Computed values

single Mo adatom on Cu(100) with 0.25 ML Ge substituted into the top layer; transition-state theory on PBEsol with r2SCAN+rVV10's prefactor (remark: not checked against measurements; the adatom is metastable, as it's lower once it enters or rearranges the surface; the added element's arrangement is assumed); Γ_hop per path in the easiest direction at 25 °C: 72 s⁻¹; Γ_hop per path in the easiest direction at 100 °C: 9900 s⁻¹; Γ_hop per path in the easiest direction at 250 °C: 2.7e+06 s⁻¹; Γ_hop per path in the easiest direction at 400 °C: 6.1e+07 s⁻¹
single Mo adatom on a coherently strained Ru bilayer on a substrate of Ir(111); transition-state theory on PBEsol with r2SCAN+rVV10's prefactor (remark: not checked against measurements; the added element's arrangement is assumed); Γ_hop per path in the easiest direction at 25 °C: 450 s⁻¹; Γ_hop per path in the easiest direction at 100 °C: 42000 s⁻¹; Γ_hop per path in the easiest direction at 250 °C: 7.4e+06 s⁻¹; Γ_hop per path in the easiest direction at 400 °C: 1.3e+08 s⁻¹
single adatom of Cu on the Ru(0001) substrate capped with one pseudomorphic Ir layer; transition-state theory on PBEsol with r2SCAN+rVV10's prefactor (remark: not checked against measurements; the added element's arrangement is assumed; only a scale, as the barrier is under 3 kT); Γ_hop per path in the easiest direction at 400 °C: 2e+11 s⁻¹
single Si adatom on the Ti(0001) surface; transition-state theory on PBEsol (remark: the same calculation in r2SCAN+rVV10 missed its lab check on barriers; the search for paths was incomplete; a saddle lies slightly off the traced path; the program warned about an electronic state); Γ_hop per path in the easiest direction at 25 °C: 2.2e+11 s⁻¹
single S adatom on the Pt(111) surface; transition-state theory on r2SCAN+rVV10 (remark: this method missed its lab check on barriers; the program warned about an electronic state); Γ_hop per path in the easiest direction at 25 °C: 0.95 s⁻¹; Γ_hop per path in the easiest direction at 100 °C: 370 s⁻¹; Γ_hop per path in the easiest direction at 250 °C: 330000 s⁻¹; Γ_hop per path in the easiest direction at 400 °C: 1.4e+07 s⁻¹
lone copper atom on rhodium (111) carrying 25% of a monolayer of carbon; transition-state theory on PBEsol (remark: not checked against measurements; the added element's arrangement is assumed); Γ_hop per path in the easiest direction at 25 °C: 100000 s⁻¹; Γ_hop per path in the easiest direction at 100 °C: 3.2e+06 s⁻¹; Γ_hop per path in the easiest direction at 250 °C: 1.7e+08 s⁻¹; Γ_hop per path in the easiest direction at 400 °C: 1.5e+09 s⁻¹
isolated Au atom on a single MoS2 layer; transition-state theory on r2SCAN+rVV10 (remark: this method missed its lab check on barriers; the prefactor is assumed, and may be tenfold off); Γ_hop per path in the easiest direction at 25 °C: 3e+11 s⁻¹
one adsorbed Co atom on a (110)-oriented Mo substrate compressed by 1.5% along both in-plane directions; transition-state theory on PBEsol with r2SCAN+rVV10's prefactor (remark: not checked against measurements; functionals disagree on its spin); Γ_hop per path in the easiest direction at 25 °C: 1300 s⁻¹; Γ_hop per path in the easiest direction at 100 °C: 97000 s⁻¹; Γ_hop per path in the easiest direction at 250 °C: 1.3e+07 s⁻¹; Γ_hop per path in the easiest direction at 400 °C: 2e+08 s⁻¹
single copper adatom supported on monolayer HfS2 in the 1T phase; transition-state theory on HSE06//r2SCAN+rVV10 with r2SCAN+rVV10's prefactor (remark: the same calculation in r2SCAN+rVV10 missed its lab check on barriers; the program warned about an electronic state; may depend on the cell and k-mesh); Γ_hop per path in the easiest direction at 25 °C: 1.2e+06 s⁻¹; Γ_hop per path in the easiest direction at 100 °C: 2.4e+07 s⁻¹; Γ_hop per path in the easiest direction at 250 °C: 7.2e+08 s⁻¹; Γ_hop per path in the easiest direction at 400 °C: 4.7e+09 s⁻¹
a single Ru adatom on Ta(110) under 3% of biaxial tension; transition-state theory on r2SCAN+rVV10 (remark: not checked against measurements); Γ_hop per path in the easiest direction at 25 °C: 0.98 s⁻¹; Γ_hop per path in the easiest direction at 100 °C: 270 s⁻¹; Γ_hop per path in the easiest direction at 250 °C: 170000 s⁻¹; Γ_hop per path in the easiest direction at 400 °C: 6e+06 s⁻¹
a single Co adatom on Co(0001) with Ag in a quarter of its top layer; transition-state theory on RPBE (remark: not checked against measurements; the added element's arrangement is assumed); Γ_hop per path in the easiest direction at 25 °C: 0.0012 s⁻¹; Γ_hop per path in the easiest direction at 100 °C: 1.7 s⁻¹; Γ_hop per path in the easiest direction at 250 °C: 6500 s⁻¹; Γ_hop per path in the easiest direction at 400 °C: 630000 s⁻¹
single Ti adatom on the W(110) surface; transition-state theory on RPBE with r2SCAN+rVV10's prefactor (remark: the same calculation in r2SCAN+rVV10 missed its lab check on barriers); Γ_hop per path in the easiest direction at 25 °C: 33000 s⁻¹; Γ_hop per path in the easiest direction at 100 °C: 1.3e+06 s⁻¹; Γ_hop per path in the easiest direction at 250 °C: 8.8e+07 s⁻¹; Γ_hop per path in the easiest direction at 400 °C: 9.1e+08 s⁻¹
Au/NiSi(010) (single adatom, clean surface, Pnma setting with b shortest); transition-state theory on RPBE with r2SCAN+rVV10's prefactor (remark: the same calculation in r2SCAN+rVV10 missed its lab check on barriers; the thin slab distorts; the surface is metastable, as it has a lower form; only a scale, as the barrier is under 3 kT); Γ_hop per path in the easiest direction at 250 °C: 1.4e+11 s⁻¹; Γ_hop per path in the easiest direction at 400 °C: 2.5e+11 s⁻¹
single Cu adatom on clean MgO(100); transition-state theory on HSE06//r2SCAN+rVV10 with r2SCAN+rVV10's prefactor (remark: the same calculation in r2SCAN+rVV10 missed its lab check on barriers); Γ_hop per path in the easiest direction at 25 °C: 14000 s⁻¹; Γ_hop per path in the easiest direction at 100 °C: 600000 s⁻¹; Γ_hop per path in the easiest direction at 250 °C: 4.3e+07 s⁻¹; Γ_hop per path in the easiest direction at 400 °C: 4.6e+08 s⁻¹
single Au adatom on the Al(111) surface; transition-state theory on PBEsol with r2SCAN+rVV10's prefactor (remark: the same calculation in r2SCAN+rVV10 missed its lab check on barriers); Γ_hop per path in the easiest direction at 25 °C: 2.8e+10 s⁻¹; Γ_hop per path in the easiest direction at 100 °C: 6.1e+10 s⁻¹
a single Au adatom on bare β-Si3N4(0001); transition-state theory on r2SCAN+rVV10 (remark: this method missed its lab check on barriers; the surface is metastable, as it has a lower form); Γ_hop per path in the easiest direction at 25 °C: 2e-15 s⁻¹; Γ_hop per path in the easiest direction at 100 °C: 6.1e-10 s⁻¹; Γ_hop per path in the easiest direction at 250 °C: 0.0011 s⁻¹; Γ_hop per path in the easiest direction at 400 °C: 3.2 s⁻¹
a single F adatom on bare AlN(10-10); transition-state theory on HSE06//r2SCAN+rVV10 with r2SCAN+rVV10's prefactor (remark: the same calculation in r2SCAN+rVV10 missed its lab check on barriers; the prefactor is assumed, and may be tenfold off); Γ_hop per path in the easiest direction at 25 °C: 0.57 s⁻¹; Γ_hop per path in the easiest direction at 100 °C: 310 s⁻¹; Γ_hop per path in the easiest direction at 250 °C: 430000 s⁻¹; Γ_hop per path in the easiest direction at 400 °C: 2.4e+07 s⁻¹
single Al atom adsorbed on graphene; transition-state theory on r2SCAN+rVV10 (remark: this method missed its lab check on barriers); Γ_hop per path in the easiest direction at 25 °C: 4.2e+10 s⁻¹; Γ_hop per path in the easiest direction at 100 °C: 9.3e+10 s⁻¹
lone H adatom on pristine Si(100) (asymmetric dimers, p(2×2) periodicity); transition-state theory on r2SCAN+rVV10 (remark: this method missed its lab check on barriers; the search for paths was incomplete); Γ_hop per path in the easiest direction at 25 °C: 4e-16 s⁻¹; Γ_hop per path in the easiest direction at 100 °C: 2.2e-10 s⁻¹; Γ_hop per path in the easiest direction at 250 °C: 0.00080 s⁻¹; Γ_hop per path in the easiest direction at 400 °C: 3.6 s⁻¹
single zinc atom supported on bare m-ZrO2(-111); transition-state theory on HSE06//r2SCAN+rVV10 with r2SCAN+rVV10's prefactor (remark: the same calculation in r2SCAN+rVV10 missed its lab check on barriers; only a scale, as the barrier is under 3 kT); Γ_hop per path in the easiest direction at 25 °C: 3e+12 s⁻¹; Γ_hop per path in the easiest direction at 100 °C: 4.3e+12 s⁻¹; Γ_hop per path in the easiest direction at 250 °C: 6.5e+12 s⁻¹; Γ_hop per path in the easiest direction at 400 °C: 8.2e+12 s⁻¹
single Ag adatom on the Pd(111) surface; transition-state theory on RPBE with PBEsol's prefactor (remark: the same calculation in r2SCAN+rVV10 missed its lab check on barriers; the slab's magnetism may be an artefact; only a scale, as the barrier is under 3 kT); Γ_hop per path in the easiest direction at 25 °C: 8.8e+10 s⁻¹; Γ_hop per path in the easiest direction at 100 °C: 1.5e+11 s⁻¹; Γ_hop per path in the easiest direction at 250 °C: 2.9e+11 s⁻¹; Γ_hop per path in the easiest direction at 400 °C: 4.2e+11 s⁻¹
single Mo adatom on the Ag(110) surface; transition-state theory on RPBE with r2SCAN+rVV10's prefactor (remark: the same calculation in r2SCAN+rVV10 missed its lab check on barriers; the adatom is metastable, as it's lower once it enters or rearranges the surface; the prefactor is assumed, and may be tenfold off; only a scale, as the barrier is under 3 kT); Γ_hop per path in the easiest direction at 400 °C: 3.1e+11 s⁻¹
single Al adatom on clean TiN(100); transition-state theory on RPBE with r2SCAN+rVV10's prefactor (remark: the same calculation in r2SCAN+rVV10 missed its lab check on barriers; the program warned about an electronic state); Γ_hop per path in the easiest direction at 25 °C: 5700 s⁻¹; Γ_hop per path in the easiest direction at 100 °C: 340000 s⁻¹; Γ_hop per path in the easiest direction at 250 °C: 3.6e+07 s⁻¹; Γ_hop per path in the easiest direction at 400 °C: 4.7e+08 s⁻¹